DFT-LDA gives an ultrathin sheet of platinum tin vanadium selenide PtSnV2Se8 (space group #12) (number of layers: 1) a net magnetization of 0.17 μB/atom.
HSE gives the (10-10) surface of tantalum chromium aluminum carbide TaCrAlC (space group #186) (10.3-Å-thick slab) a net magnetization of 0.58 μB/atom.
r²SCAN+rVV10 gives the (110) surface of silver manganese bromide AgMnBr3 (space group #12) (11.5-Å-thick slab) a net magnetization of 1.00 μB/atom.
GGA-PBEsol gives the (100) surface of U2Pd2Sn intermetallic (space group #127) (11.2-Å-thick slab) a net magnetization of 1.00 μB/atom.